{"formula": "monoclinic Tl₂SnGeCl₆", "sg": "Cm, #8", "xc": "r2SCAN+rVV10", "hole mass (at 7° from c) [m_e]": 0.70, "hole mass (along b) [m_e]": 1.2, "hole mass (at 7° from the normal to the bc plane) [m_e]": 8.0}